First-principles data

In0.5625Al0.4375As0.8125P0.1875/Al0.0625In0.9375P heterostructure grown on InP(110) / HSE06 with spin–orbit coupling / electron barrier from the first layer into the second -0.141 eV / hole barrier from the first layer into the second 0.183 eV / calculated first layer's gap 1.425 eV / calculated second layer's gap 1.468 eV
P4mm PbTiO3(100) on Pc Ag2ZnSiS4(010) / r²SCAN+rVV10 / work of separation 0.68 J/m² / shortest distance across 1.93 Å / interface dipole -1.16 eV